First-principles data

With HISS, we obtain for interstitial hydrogen in amorphous indium gallium magnesium oxide (In:Ga:Mg = 1:1:1) (154-atom supercell, sample 5, EF at the CBM, referenced to ½H₂) (remark: a learned potential made the glass; not checked against measurements) an E_form (q = +1, most stable site) of -0.91 eV, a formation energy of the charge -1 defect at its most stable site, with only hydrides counted in the -1 state of 0.10 eV and a formation energy E_f at the most favorable site for OH with two neighboring trapped electrons at charge -1 of -0.47 eV.
Calculations on cleavage of SiCl₄* into SiCl₃* + Cl* on a tetragonal MoSi₂(112) slab terminated by Si and pre-covered by 1.8 C₆H₆ per nm² (surface cell area 1.65 nm²) with RPBE//rev-vdW-DF2 (remark: the clean surface's cell may differ in width) yield a difference in gas-referenced transition-state energy between the covered and clean surfaces (covered − clean) of 0.02 eV.
With r²SCAN+rVV10, we obtain for the reaction Si-N + H2S → Si-SH + H-N of one molecule with one Si-N bond in a-SiOCN (11 at.% H, Si₄₀O₄₀N₁₈C₁₀H₁₄ supercell) (at one 1.74 Å bond picked as typical, with the attacked Si bonded to 3 O and 1 N, and the leaving N to 1 H and 2 Si at angles of 107° and 139° to the bond, at the transition state) (remark: the glass is a bond-switching model; the attacked bond doesn't fully break) an imaginary-mode wavenumber with the rest of the host held rigid of 1129 1/cm, a Si(attacked)–N(leaving) distance of 1.91 Å, a separation between the Si under attack and the incoming molecule's S of 2.39 Å, a S–H distance (S from the molecule, H the transferred atom) of 1.62 Å and a d(N_leaving–H_transferred) of 1.38 Å.
Calculations on the band of the Hf-N stretch of N bonded to two C, Hf and Zn (mixed with the skeletal bend at N bonded to two C, Hf and Zn; skeletal bend at Zn bonded to N and three O; one mode per cell) at the reacting site after the step Zn-O-H* + Hf(NMe2)4 → Zn-O-Hf(NMe2)3* + HNMe2 (earlier: ZnMe2 binds at O-H and loses Me as CH4, then H2O replaces the grafted group's Me with OH, releasing CH4) on low-cristobalite SiO₂(101) (single-silanol coverage: 4.9 nm⁻²) (cell area 1.6 nm²) with GGA-PBEsol (remark: not checked against measurements; the product may have lower forms) yield an IR intensity per cell from the dynamic dipole normal to the surface of 0.1 km/mol.
Calculations on N on As's site next to S on As's site in zinc-blende GaAs [F-43m] (charge 0, spin 1/2, about Cs symmetry, nucleus: Ga with 4 As at 2.45 to 2.47 Å, 7.57 Å from the atom with the most spin) with r²SCAN on HSE06 geometries (remark: this charge is never the stable one; probably depends on the cell's size) yield a Voronoi spin population of the atom of 0.013 electrons.
With r²SCAN, we obtain for antipolar orthorhombic (Pbca) ZrO2 with In on 6.25% of the cation sites and compensating vacancies on 1.56% of the O sites (clamped to the polar phase's (111) plane at 0% biaxial strain, in its own lowest orientation, one quasi-random Zr30In2O63 cell) (remark: not checked against measurements) a minimum pseudocubic lattice parameter of 5.057 Å, an intermediate edge length of the pseudocubic cell of 5.126 Å and a maximum pseudocubic lattice parameter of 5.271 Å.
With PBE0-D3(BJ)//ωB97X-D3(BJ), we obtain for the reactant complex of the gas-phase silylation Ru(CH2CHCH2)2(cod) + Si2H6 → Ru(CH2CHCH2)(SiH3)(cod) + SiH3CH2CHCH2 (singlet; cod: 1,5-cyclooctadiene) (remark: not checked against measurements) an enthalpy minus the summed enthalpies of the isolated reactants, all at 298 K of 42.2 kJ mol⁻¹.
With r²SCAN molecular dynamics, we obtain for the recoil ejection of O from the surface of rearranged form of amorphous HfO2 with F (kick along the outward normal to the O atom, which has 2 O-Hf bonds to the surface and lies 2.49 Å below the highest atom, 1.19 nm² cell at 0 K, one trajectory after a recoil of 13.32 eV) (remark: a learned potential made the glass) an O kinetic energy perpendicular to the surface at 45.45 fs of 2.11 eV and an O kinetic energy perpendicular to the surface at 56.44 fs of 1.85 eV.